DFT results

With r²SCAN+U, we obtain for monoclinic NaCrF4 (P21/c) a shear modulus of 19 GPa and an elastic modulus (E) of 51 GPa.
With DFT-r2SCAN, we obtain for cubic Fe3PtN (Pm-3m) a shear modulus of 73 GPa and an elastic modulus (E) of 197 GPa.
With r²SCAN+rVV10, we obtain for monoclinic HgCd2Te3 (Cc) a shear modulus of 13 GPa and an elastic modulus (E) of 37 GPa.
With DFT-r2SCAN, we obtain for rhombohedral Ca2PbSnTe4 (R-3m) a shear modulus of 25 GPa and an elastic modulus (E) of 62 GPa.
Calculations on CuAl2-type Ta2Ni with DFT-r2SCAN yield a shear modulus of 99 GPa and an elastic modulus (E) of 261 GPa.
Calculations on triclinic Li6Cu9(PO4)8 (P-1) with r²SCAN+U yield a shear modulus of 40 GPa and an elastic modulus (E) of 101 GPa.
Calculations on orthorhombic Ba3MoN4 (Pbca) with DFT-r2SCAN yield a shear modulus of 22 GPa and an elastic modulus (E) of 56 GPa.
With DFT-r2SCAN, we obtain for CaGd2O4 (Fd-3m) a shear modulus of 46 GPa and an elastic modulus (E) of 122 GPa.
With DFT-r2SCAN, we obtain for tetragonal Al2IrO6 (P42/mnm) a shear modulus of 129 GPa and an elastic modulus (E) of 329 GPa.
With DFT-r2SCAN, we obtain for Mn6Co5Ge (Cmmm) a shear modulus of 100 GPa and an elastic modulus (E) of 229 GPa.
With r²SCAN+rVV10, we obtain for SbAsSe3 (P21/c) a shear modulus of 14 GPa and an elastic modulus (E) of 34 GPa.
With DFT-r2SCAN, we obtain for ScAu2 (I4/mmm) a shear modulus of 52 GPa and an elastic modulus (E) of 137 GPa.
With DFT-r2SCAN, we obtain for hexagonal BaZn(CO3)F2 (P63/m) a shear modulus of 35 GPa and an elastic modulus (E) of 90 GPa.
With DFT-r2SCAN, we obtain for tetragonal Ag2BeSiSe4 (I-4) a shear modulus of 19 GPa and an elastic modulus (E) of 52 GPa.
Calculations on NiAs-type TiSb (P63/mmc) (no spin) with DFT-r2SCAN yield a shear modulus of 50.7 GPa and an elastic modulus (E) of 130 GPa.
With DFT-r2SCAN, we obtain for rhombohedral Hf2Mo2C3 (R-3m) a shear modulus of 132 GPa and an elastic modulus (E) of 339 GPa.
Calculations on orthorhombic PtSiSb (Pbca) with r²SCAN+rVV10 yield a shear modulus of 88 GPa and an elastic modulus (E) of 218 GPa.
Calculations on tetragonal HfV2O6 (P42/mnm) with r²SCAN+U yield a shear modulus of 116 GPa and an elastic modulus (E) of 301 GPa.
With DFT-r2SCAN, we obtain for TiGe (Pnma) a shear modulus of 78.5 GPa and an elastic modulus (E) of 198 GPa.
Calculations on triclinic LiMoS2 (P-1) with r²SCAN+rVV10 yield a shear modulus of 60 GPa and an elastic modulus (E) of 147 GPa.
With DFT-r2SCAN, we obtain for orthorhombic TiMoB2 (Amm2) a shear modulus of 226 GPa and an elastic modulus (E) of 533 GPa.
Calculations on tetragonal magnesium gallium selenide (MgGa2Se4) (I-4) with r²SCAN+rVV10 yield a shear modulus of 22 GPa and an elastic modulus (E) of 55 GPa.
With DFT-r2SCAN, we obtain for tetragonal ZrTaSb (I4/mmm) a shear modulus of 47 GPa and an elastic modulus (E) of 128 GPa.
Calculations on Ti2NiSi2 (C2/m) with DFT-r2SCAN yield a shear modulus of 79 GPa and an elastic modulus (E) of 206 GPa.
Calculations on NaBiO2 (C2/c) with DFT-r2SCAN yield a shear modulus of 25 GPa and an elastic modulus (E) of 63 GPa.
Calculations on Mn13Ge2 (P-1) with DFT-r2SCAN yield a shear modulus of 43 GPa and an elastic modulus (E) of 110 GPa.
Calculations on monoclinic Cu2GaS3 (Cc) with r²SCAN+rVV10 yield a shear modulus of 31 GPa and an elastic modulus (E) of 84 GPa.
With DFT-r2SCAN, we obtain for tetragonal LiCuIn2S4 (I-4) a shear modulus of 22 GPa and an elastic modulus (E) of 59 GPa.
With DFT-r2SCAN, we obtain for cubic Mg6SiO8 (Fm-3m) a shear modulus of 121 GPa and an elastic modulus (E) of 289 GPa.
With DFT-r2SCAN, we obtain for monoclinic MgZr2O5 (C2/c) a shear modulus of 63 GPa and an elastic modulus (E) of 167 GPa.
With DFT-r2SCAN, we obtain for monoclinic MgAl2SiN4 (Pc) a shear modulus of 121 GPa and an elastic modulus (E) of 301 GPa.
With DFT-r2SCAN, we obtain for Ti3Se (I-4) a shear modulus of 63 GPa and an elastic modulus (E) of 164 GPa.